First-principles data

GGA-PBEsol run on ordered Ga₀.₇₅Al₀.₂₅As₀.₈₇₅Sb₀.₁₂₅ (Pmm2), sulfur incorporated on the arsenic sublattice (S(As)) (site 3 of 4), 1 out of 14 finished: calculated widest band gap in the vicinity of the Fermi level = 0.368 eV, calculated gap between the highest occupied and lowest unoccupied levels = 0.000 eV